crystal & space group & method & result & experiment \\
\hline
ReFe3 & P63/mmc & PET-OMat-S (machine-learned potential) & volume 11.5 Å³ per atom & - \\
copper(I) oxide (Cu2O) & Pn-3m & PBEsol & lattice constant a 4.224 Å; density 6.307 g/cm³; mean distance to the nearest neighbour 1.829 Å; shortest distance between two atoms 1.829 Å & a = 4.27 Å, density = 6 g/cm³ (cubic, 298 K) \\